Simulation summary

crystal & space group & system & method & remark & result \\
\hline
oxygen vacancy near the a-ZrO$_2$/a-Al$_2$O$_3$ interface & - & at a depth of 2.0 Å in amorphous Al$_2$O$_3$ from interface 2, with 3 Al and 1 Zr nearest neighbors & TASK & one site in one model; shallow levels aren't counted; includes a wider rearrangement of the stack; a lower structure may be missing & stable charge with the Fermi level at the VBM of amorphous ZrO2 2 e; stable charge with the Fermi level at the CBM of amorphous ZrO2 0.00 e \\
single Ru adatom on one layer of pseudomorphic Ni on Cu(100) & - & - & transition-state theory on RPBE with PBEsol's prefactor & not checked against measurements; the adatom is metastable, as it's lower once it enters or rearranges the surface; the added element's arrangement is assumed & rate per path of hopping in the easiest direction (25 °C) 3.7e-06 s⁻¹; rate per path of hopping in the easiest direction (100 °C) 0.015 s⁻¹; rate per path of hopping in the easiest direction (250 °C) 200 s⁻¹; rate per path of hopping in the easiest direction (400 °C) 39000 s⁻¹ \\
initially bare Si0.5Ge0.5(100), with buckled dimers (p(2×2)), after adsorbing 9.8 F per nm² & - & reaction 1/2 F2(g) → F(surface), surface area of 1.23 nm² per cell & RPA@PBEsol//r2SCAN+rVV10 & r2SCAN+rVV10 missed its lab check on metals; a rebuilt layer, which a real surface needn't reach; one random arrangement of the alloy & mean reaction energy (from zero up to this coverage) -4.32 eV \\
β-Si$_3$N$_4$ & No. 176 & Pt atom occupying a Si lattice site, orientational average, Pt in an off-center position, net defect charge -4, free-carrier scattering omitted & HSE06 (partly with r2SCAN force constants) + T-matrix and Boltzmann transport & the same calculation in r2SCAN missed its lab check on dopants that give free carriers; the defect's scattering is probably a little low; rough, as it's largely extrapolated to long waves; this method makes the pure crystal's conductivity far too high & lattice thermal conductivity at 300 K (1e21 defects/cm³) 12.7 W/(m K) \\
180° domain wall on the (010) plane of Pca2_1 HfO$_2$ & - & tetragonal distortion pattern preserved, polar layers offset by half a unit cell, strain perpendicular to the polar axis of -1.5% along a and 0% along b & PBEsol & not checked against measurements & wall energy 370 mJ/m²; barrier for the whole wall to move one step (with oxygen staying in its cation tetrahedron) 121.4 mJ/m²; change in polarization across the wall (with oxygen staying in its cation tetrahedron) 113.1 μC/cm² \\
amorphous In-Ga-Zn oxide (In:Ga:Zn = 3:1:2) & - & O atom (bonded to 3 In; to 3 In and 1 Ga without the defect; 2.21 Å from the defect) at an O vacancy (charge +2; the missing O was bonded to 4 In; nearest metals In at 2.0 Å, In at 2.3 Å, In at 2.4 Å, In at 2.4 Å and Ga at 3.3 Å) & r2SCAN & such values missed their lab check; a learned potential made the glass; includes a lasting rearrangement of the glass & quadrupole coupling C_Q of ¹⁷O 4.34 MHz; field-gradient asymmetry η 0.39 \\
Mo(CH3C(CH2)(CH3)N)((CH3)3CN) adsorbed on Mo(321) & - & - & rev-vdW-DF2 & - & longest C-N bond length within the adsorbate 1.51 Å \\
InGaZnO$_4$ in a low-density amorphous state at 5.24 g/cm³ & - & In atom (with a share of the trapped electrons; neighbours O at 2.10, 2.13 and 2.25 Å; nearest metal In at 3.03 Å; 3.24 Å from the defect) at an O vacancy holding one H (charge -1; as H on metal; the missing O was bonded to 2 Ga and 2 Zn; nearest metals Ga at 1.8 Å, Zn at 2.5 Å, Ga at 2.9 Å, In at 3.3 Å and Zn at 3.5 Å) & r2SCAN ΔSCF & not checked against measurements; a learned potential made the glass; it may ionize in a larger cell; metals trap two of the electrons, and in HSE06 such forms are almost never as stable as charge +1; includes a lasting rearrangement of the glass; without the cell's charged background, about 0.2 eV higher per unit of positive charge & core-level In 3d binding-energy shift (relative to its element's mean in the defect-free film) -1.05 eV \\
elementary step Rh(CH$_2$CHCHCH$_2$)* + O* → Rh(CH$_2$CHCCH$_2$)* + OH* on Rh(211) & - & - & rev-vdW-DF2 & this method missed its lab check & activation barrier from the separately adsorbed reactants 1.64 eV \\
clean (110) surface of tungsten & - & Hf atom (bonded to 3 N and 5 C) of intact adsorbed HfCp(NMe2)3, areal coverage of 0.88 per square nanometer & RPBE ΔSCF on r2SCAN+rVV10 geometries & its lab check passed, but had no case like this; its calibration, in a metal, may not carry over; less sure for a transition metal in a compound & core-level Hf 4f7/2 binding energy (from the Fermi level, calibrated to one measured line) 15.59 eV \\
zinc–selenium neutral-atom pair in isolation & - & lowest state found, E(AB) − E(A) − E(B) & scalar-relativistic ωB97M-V & not checked against measurements & interaction energy (0.6 Å apart) 900.2 eV; interaction energy (0.7 Å apart) 528.6 eV; interaction energy (0.8 Å apart) 298.1 eV; interaction energy (0.9 Å apart) 171.9 eV; interaction energy (1 Å apart) 103.0 eV; interaction energy (1.1 Å apart) 63.57 eV \\
Ge on Sn's site beside a vacancy of S in free-standing monolayer 1T-SnS2 & - & - & r2SCAN+rVV10 & such values missed their lab check & transition level above valence band (0/-1) 2.18 eV; transition level below conduction band (0/-1) -0.23 eV; transition level relative to the vacuum level (0/-1) -4.93 eV; transition level above valence band (-1/-2) 2.60 eV; transition level below conduction band (-1/-2) -0.65 eV; transition level relative to the vacuum level (-1/-2) -4.51 eV \\